{"compound": "orthorhombic AgCuAl", "space_group": "Imm2, orthorhombic", "system": "neutral Vac_{Cu} center, 27-site supercell, all Δμ = 0 relative to the elemental phases", "method": "r2SCAN+D4", "energy of formation [eV]": 0.4}